DFT results

Calculations on Mg2SeTe [I-42d] (-1.5% (100) biaxial strain) with HSE03 yield a theoretical minimum direct band gap of 3.039 eV.
With WC, we obtain for Na2TiSe3 [Imm2] (same cell size and shape as Ag2TiSe3) a theoretical minimum direct band gap of 1.783 eV.